DFT results

Q: What does r2SCAN solubilities by mass action, with pair-diffusion equations give for a sample of Ge with an initial Ga concentration of 4×10²⁰ cm⁻³ in the top 60 nm and a background P concentration of 1×10¹⁸ cm⁻³, held at 700 °C for 0.9 seconds?
A: The active dopant at the surface is 39.6 10¹⁹ cm⁻³.